- Mn4AgAl5 [P4/mmm, tetragonal]: TASK D(E) averaged from about 0.2 eV below to about 0.2 eV above E_F 0.457 states/eV per atom, degree of spin polarisation around E_F -36.83 %, largest on-site spin moment 3.282 μB